{"formula": "Si: silicon with 1 C, 1 N and 2 H added, and 1 Si removed, in charge state −1, structure fd80bd", "xc": "PBEsol", "E_rel (start = 0) [eV]": 0.05}